Computed values

Crystal  Space group  Functional  Theoretical least direct gap [eV]  Theoretical band gap with spin-orbit coupling [eV]  Density [g/cm³]  Energy above competing phases [meV/atom]
CsLaTh2O6  P-3m1  HSE06  4.16  4.06  7.90  59